Calculated properties

La₃NiAl₅ (space group P6̄2m, no. 189) by DFT (PBEsol) -> bulk modulus 67 GPa
zinc-blende CdSe (space group F-43m), +3% biaxial strain in the (111) plane by PBE0 -> computed smallest direct gap 1.664 eV; vs measured: unstrained CdSe (sphalerite, F-43m): band gap = 1.7 eV (300 K, direct)
α-oxygen, under an applied pressure of 1.5 GPa by HSE06+D3(BJ) -> max. atomic spin moment ms 0.830 Bohr magnetons
Zr2MnFeRu4 (space group I4/mmm) by HSE06 hybrid DFT -> net magnetization 1.01 μ_B/atom
Mg₂Cd₃S₅ (space group R3̄m, no. 166), biaxially strained by +2% in the (101̄0) plane, cell otherwise fixed by r2SCAN meta-GGA -> static relative permittivity 29.2
TiCuAl (space group P6₃/mmc, no. 194) by DFT (PBEsol) -> electron-phonon resistivity at 300 K 46.2 μΩ-cm
SnPb₃C₂Ge₂ (space group Pmm2, no. 25) by r2SCAN meta-GGA -> lowest optical-branch frequency at the BZ center (negative for an imaginary mode) 31.06 cm-1
Li2ScBS4 (space group I-4) by DFT-LDA -> computed E_gap 2.15 eV
TiAlAg2 (space group Cmcm) by DFT (PBEsol) -> volume 16.2 Å^3/atom
Ba₃Bi₂ (space group P3̄m1, no. 164) by HSE06 hybrid DFT -> E_f -1.10 eV per atom
VPt (space group P2₁/m, no. 11), using the VNi cell parameters by CHGNet 0.3.0 (machine-learned potential) -> lowest optical-branch frequency at the BZ center (negative for an imaginary mode) 62.19 cm-1
LaRhGa₆ (space group P4/mmm, no. 123) by HSE03 -> computed E_gap 0.00 eV
Hf₃N₄ (hafnium(IV) nitride) (space group C2/m, no. 12), biaxially strained by -1.5% in the (001) plane by HSE12s -> computed smallest direct gap 1.936 eV; vs measured: unstrained Hf3N4 (cubic (c-Hf3N4), I-43d): band gap = 1.8 eV
CuAu-type copper indium telluride by DFT (PBEsol) -> E_f -0.22 eV per atom; vs measured: CuInTe2 (I-42d): formation enthalpy = -107.1 kJ/mol
BaInPdCd (space group R3m, no. 160) by DFT (PBEsol) -> volume 27.6 Å^3/atom
LiCu3TiTe4 (space group P-43m) by r2SCAN meta-GGA -> computed smallest direct gap 1.525 eV
CdPt₅As (space group P4/mmm, no. 123), using the CdPt₅P cell parameters by r2SCAN meta-GGA -> D(E) averaged from about 0.2 eV below to about 0.2 eV above EF 0.403 states/eV per atom
Hf₃GeO₈ (space group P4̄3m, no. 215) by PET-OMAD-S (machine-learned potential) -> volume 10.5 Å^3/atom
Zr3TaNi2 (space group Fmm2) by DFT (PBEsol) (remark: without LO-TO splitting) -> highest phonon wavenumber at q = 0 (without LO–TO splitting) 261 cm-1
Ag₂TeI₆ (space group R3̄, no. 148) by rVV10 -> bulk modulus 21 GPa
BaCuSi₂P₃ (space group P2₁/m, no. 11) by DFT (PBEsol) -> Debye temperature (elastic) 318.2 K
LaIrGe3 (space group I4mm) by DFT (PBEsol) -> lowest optical-branch frequency at the BZ center (negative for an imaginary mode) 93.34 cm-1
V₂GaC (space group R3m, no. 160) by r2SCAN meta-GGA -> volume 11.8 Å^3/atom
NbW (space group Imma, no. 74) by r2SCAN meta-GGA -> volume 16.7 Å^3/atom
Cu₇Si (space group Fm3̄m, no. 225), -0.5% axial strain in the [110] direction by HSE06 hybrid DFT (remark: without LO-TO splitting) -> highest phonon wavenumber at q = 0 (without LO–TO splitting) 272 cm-1
SrCaS₄ (space group P2/c, no. 13) by r2SCAN meta-GGA -> computed E_gap 1.95 eV
Mg₅ZnO₆ (space group P4/mmm, no. 123), under an applied pressure of 6 GPa by PET-MAD-S 1.6 (machine-learned potential) -> directionally averaged lattice thermal conductivity κL at 300 K 27.70 W/mK, in-plane (⊥ c) lattice thermal conductivity at 300 K 31.24 W/mK, c-axis component of the lattice thermal conductivity tensor at 300 K 20.62 W/mK, average lattice thermal conductivity of the isotopically pure crystal at 300 K 29.95 W/mK
CrF6 (space group R-3), at 4 GPa by r²SCAN+rVV10 -> lowest optical-branch frequency at the BZ center (negative for an imaginary mode) 143.9 cm-1
Ca₄SbCl₅ (space group Immm, no. 71) by optB86b-vdW -> direction-averaged hole mass mh (harmonic mean) 0.515 m₀
BaNb₂O₆ (barium metaniobate) (space group C2/m, no. 12), uniaxial strain ∥ [001]: -2.4%, transverse dimensions constant by DFT (PBEsol) (remark: without LO-TO splitting) -> highest phonon wavenumber at q = 0 (without LO–TO splitting) 842 cm-1
Y₃Ru₂Ni (space group P4/mmm, no. 123) by HSE06 hybrid DFT (remark: doubtful) -> D(E) averaged from about 0.2 eV below to about 0.2 eV above EF 0.340 states/eV per atom
LaGaSe2 (space group P21), +3% biaxial strain in the (001) plane by DFT-LDA -> volume 24.4 Å^3/atom